{"formula": "CaMgZn4As4", "sg": "P2/m", "case": "+2.25% shear strain between [100] and [010]", "xc": "PBEsol", "remark": "without LO-TO splitting", "highest-frequency Γ mode without LO–TO splitting [cm⁻¹]": 233}
{"formula": "CuPt-ordered InGaSb₂", "case": "+2% biaxial strain in (0001), no Poisson relaxation", "xc": "PBEsol", "remark": "without LO-TO splitting", "highest-frequency Γ mode without LO–TO splitting [cm⁻¹]": 197}
{"formula": "GeSiO₄", "sg": "Cmmm, #65", "case": "+2% biaxial strain in (100), no Poisson relaxation", "xc": "PBEsol", "remark": "without LO-TO splitting", "highest-frequency Γ mode without LO–TO splitting [cm⁻¹]": 827}
{"formula": "Rb₂Sn₂O₃", "sg": "R-3m, #166", "case": "at the lattice parameters of K₂Sn₂O₃", "xc": "r2SCAN", "remark": "without LO-TO splitting", "highest-frequency Γ mode without LO–TO splitting [cm⁻¹]": 723}
{"formula": "CuPbAs", "sg": "P4₂/mmc, #131", "xc": "PBEsol", "remark": "without LO-TO splitting", "highest-frequency Γ mode without LO–TO splitting [cm⁻¹]": 351}
{"formula": "B2 HfOs", "xc": "MACE-MPA-0 (machine-learned potential)", "remark": "without LO-TO splitting", "highest-frequency Γ mode without LO–TO splitting [cm⁻¹]": 138}
{"formula": "TiMoN2", "sg": "Pmm2", "xc": "MACE-MPA-0 (machine-learned potential)", "remark": "without LO-TO splitting", "highest-frequency Γ mode without LO–TO splitting [cm⁻¹]": 550}
{"formula": "CsPbCl₂Br", "sg": "P4/mmm, #123", "xc": "SevenNet-l3i5 (machine-learned potential)", "remark": "without LO-TO splitting", "highest-frequency Γ mode without LO–TO splitting [cm⁻¹]": 105}
{"formula": "Sc₃In₂Al₃N₈", "sg": "Cm, #8", "xc": "PET-OMat-S (machine-learned potential)", "remark": "without LO-TO splitting", "highest-frequency Γ mode without LO–TO splitting [cm⁻¹]": 681}
{"formula": "half-Heusler VFeSb", "xc": "MACE-MPA-0 (machine-learned potential)", "remark": "without LO-TO splitting", "highest-frequency Γ mode without LO–TO splitting [cm⁻¹]": 215}
{"formula": "CrMoC₂", "sg": "R-3m, #166", "xc": "PET-OMat-S (machine-learned potential)", "remark": "without LO-TO splitting", "highest-frequency Γ mode without LO–TO splitting [cm⁻¹]": 668}
{"formula": "Pb₄SSe₂Te", "sg": "P3m1, #156", "xc": "PBE", "remark": "without LO-TO splitting", "highest-frequency Γ mode without LO–TO splitting [cm⁻¹]": 202}